{"formula": "polar orthorhombic (Pca21) HfO2 with Al on 6.25% of the cation sites and compensating vacancies on 1.56% of the O sites", "case": "(001) film, -3% biaxial strain, one Hf30Al2O63 SQS", "xc": "HSE06 on r²SCAN+rVV10 geometries", "remark": "not checked against measurements", "calculated band gap (counting any defect levels) [eV]": 5.54}
{"formula": "P21/c monoclinic phase of Hf0.5Zr0.5O2 with In dopants on 12.5% of cation sites and Ta co-dopants on 12.5%", "case": "fully relaxed, single Hf12Zr12In4Ta4O64 SQS", "xc": "r2SCAN", "remark": "not checked against measurements", "calculated band gap (counting any defect levels) [eV]": 3.86}
{"formula": "antipolar orthorhombic (Pbca) Hf0.5Zr0.5O2 doped with 12.5 cat.% Lu, charge-compensated by oxygen vacancies on 3.12% of the O sites", "case": "fully relaxed, single Hf14Zr14Lu4O62 SQS", "xc": "LDA", "remark": "not checked against measurements", "calculated band gap (counting any defect levels) [eV]": 3.74}
{"formula": "8-formula-unit CaTiO3 perovskite supercell with 2 Sn substituted for Ti", "case": "SG P21, 1 SQS cell, unstressed", "xc": "HSE06 on r²SCAN+rVV10 geometries", "remark": "not checked against measurements", "calculated band gap [eV]": 4.09}
{"formula": "layered hexagonal AlN alloyed with Y (4.17% of the cation sublattice), flat layers imposed", "case": "fully relaxed, single Al46Y2N48 SQS", "xc": "HSE06 on r²SCAN+rVV10 geometries", "remark": "this method missed its lab check", "calculated band gap (counting any defect levels) [eV]": 4.43}
{"formula": "Lu-substituted Al0.83Sc0.17N in the rocksalt structure (Lu cation-site fraction 2.08%)", "case": "fully relaxed, single Al39Sc8LuN48 SQS", "xc": "HSE06 on r²SCAN+rVV10 geometries", "remark": "this method missed its lab check", "calculated band gap (counting any defect levels) [eV]": 3.17}
{"formula": "rutile TiO2 with 1 Pb for Ti and 2 F for O in 8 formula units", "case": "lowest arrangement found, stress-free, space group Imm2", "xc": "LDA", "remark": "not checked against measurements", "calculated band gap [eV]": 1.88}
{"formula": "monoclinic P21/c Hf0.5Zr0.5O2 with 6.25% cation-site Sc doping and 1.56% of O sites vacant for charge compensation", "case": "εxx = εyy = +2% referred to the polar phase's (111) plane, this phase's own lowest-energy orientation, one SQS realization, Hf15Zr15Sc2O63", "xc": "HSE06 on r²SCAN+rVV10 geometries", "remark": "not checked against measurements", "calculated band gap (counting any defect levels) [eV]": 5.15}
{"formula": "vacancy-compensated antipolar Pbca-HfO2 (6.25 cation% Y, 3.12 cation% Ti, 1.56% of O sites vacant)", "case": "fully relaxed, single Hf29Y2TiO63 SQS", "xc": "LDA", "remark": "not checked against measurements", "calculated band gap (counting any defect levels) [eV]": 3.24}
{"formula": "P21/c monoclinic phase of ZrO2 with Lu dopants on 12.5% of cation sites and Ta co-dopants on 12.5%", "case": "fully relaxed, single Zr24Lu4Ta4O64 SQS", "xc": "LDA", "remark": "not checked against measurements", "calculated band gap (counting any defect levels) [eV]": 3.29}
{"formula": "Mg-substituted ZnO in the rocksalt structure (Mg cation-site fraction 16.7%)", "case": "fully relaxed, single Zn40Mg8O48 SQS", "xc": "HSE06 on r²SCAN+rVV10 geometries", "remark": "this method missed its lab check", "calculated band gap (counting any defect levels) [eV]": 3.16}
{"formula": "wurtzite GaN with Zn on 6.25% of the cation sites and Mo on 2.08% of the cation sites", "case": "stress-free, one quasi-random Ga44Zn3MoN48 cell", "xc": "HSE06 on r²SCAN+rVV10 geometries", "remark": "this method missed its lab check", "calculated band gap (counting any defect levels) [eV]": 1.85}
{"formula": "zincblende ZnO with 4.17% In and 2.08% charge-compensating vacancies on the cation sublattice", "case": "fully relaxed, single Zn45In2O48 SQS", "xc": "PBEsol", "remark": "the same calculation in HSE06 missed its lab check", "calculated band gap (counting any defect levels) [eV]": 0.42}
{"formula": "MoSSe/MoSe2 heterobilayer with AbA BcB stacking (top layer S-Mo-Se from the bottom up)", "case": "atomic planes listed from the bottom, A/B/C for anions, layers strained to share one in-plane unit cell", "xc": "optB86b-vdW", "remark": "not checked against measurements", "calculated band gap [eV]": 0.84}
{"formula": "polar orthorhombic (Pca21) ZrO2 with Ba on 3.12% of the cation sites and compensating vacancies on 1.56% of the O sites", "case": "clamped to the polar phase's (001) plane at -1% biaxial strain, in its own lowest orientation, one quasi-random Zr31BaO63 cell", "xc": "r2SCAN", "remark": "not checked against measurements", "calculated band gap (counting any defect levels) [eV]": 4.26}
{"formula": "wurtzite Al0.75Sc0.25N containing 8.33 at.% boron relative to total cations", "case": "(0001) film with εxx = εyy = +3% in the film plane, one Al32Sc12B4N48 SQS supercell, all dipoles reversed together via the layered hexagonal structure", "xc": "HSE06 on r²SCAN+rVV10 geometries", "calculated band gap (at the transition state) [eV]": 2.79}
{"formula": "tetragonal (P42/nmc) ZrO2 with Nb on 12.5% of the cation sites and compensating vacancies on 3.12% of the cation sites", "case": "stress-free, one quasi-random Zr27Nb4O64 cell", "xc": "HSE06 on r²SCAN+rVV10 geometries", "remark": "not checked against measurements", "calculated band gap (counting any defect levels) [eV]": 4.69}
{"formula": "antipolar orthorhombic (Pbca) ZrO2 with Si on 6.25% of the cation sites", "case": "clamped to the polar phase's (111) plane at -1% biaxial strain, in its own lowest orientation, one quasi-random Zr30Si2O64 cell", "xc": "PBEsol", "remark": "not checked against measurements", "calculated band gap (counting any defect levels) [eV]": 3.46}
{"formula": "wurtzite AlN with Ca on 16.7% of the cation sites and Hf on 16.7% of the cation sites", "case": "(0001) film at 0% biaxial strain, one quasi-random Al32Ca8Hf8N48 cell", "xc": "r2SCAN", "remark": "the same calculation in HSE06 missed its lab check", "calculated band gap (counting any defect levels) [eV]": 2.18}
{"formula": "wurtzite-structure GaN containing 25 at.% strontium and 25 at.% tin relative to total cations", "case": "fully relaxed, single Ga24Sr12Sn12N48 SQS", "xc": "HSE06", "remark": "this method missed its lab check", "calculated band gap (counting any defect levels) [eV]": 0.70}
{"formula": "monoclinic P21/c Hf0.5Zr0.5O2 with 3.12% cation-site Sr doping and 1.56% of O sites vacant for charge compensation", "case": "fully relaxed, single Zr16Hf15SrO63 SQS", "xc": "HSE06 on r²SCAN+rVV10 geometries", "remark": "not checked against measurements", "calculated band gap (counting any defect levels) [eV]": 5.33}
{"formula": "polar orthorhombic ZrO2 with Ce substituting for 6.25% of the cations", "case": "Zr30Ce2O64 SQS (one configuration), (111) film strained biaxially by -2%, collective polarization reversal with role reversal of polar and spacer layers", "xc": "HSE06 on r²SCAN+rVV10 geometries", "calculated band gap (at the transition state) [eV]": 4.16}
{"formula": "tetragonal P42/nmc phase of Hf0.5Zr0.5O2 with W substituting on 12.5% of the cation sublattice, charge-balanced by vacancies on 6.25% of the cation sites", "case": "fully relaxed, single Zr14Hf12W4O64 SQS", "xc": "HSE06 on r²SCAN+rVV10 geometries", "remark": "not checked against measurements; the tetragonal cell is distorted, and is tetragonal only on average", "calculated band gap (counting any defect levels) [eV]": 4.02}
{"formula": "TiO2 in its rutile form", "case": "coherently strained (101) film, biaxial ε∥ = +3%, P1 symmetry", "xc": "HSE06 on r²SCAN+rVV10 geometries", "remark": "not checked against measurements", "calculated band gap [eV]": 3.50}